Computed values

r2SCAN predicts that platinum on the titanium sublattice at the γ_us configuration for (10-10) slip by 1/3[-12-10] in Ti (P63/mmc) (remark: this method probably overstates the magnetism) has a distance between platinum and its closest atom, for Pt on the site nearest the fault plane of 2.517 Å and a Pt nearest-neighbour distance far from the fault plane of 2.817 Å. PBEsol predicts that W-site Pt at an edge dislocation with b ∥ ⟨100⟩ in W (Im-3m) (Burgers vector b = ⟨100⟩, ξ = ⟨011⟩, glide on (011), linear defect density of 1 per 8.9 Å) has a Pt nearest-neighbour distance at the dislocation core of 2.58 Å, a Löwdin Q(Pt), core site of 0.43 e, a distance of the lowest-energy site from the dislocation core centre of 1.6 Å and a ΔV/V (Voronoi) of its most favorable site in the clean core of -5.7 %.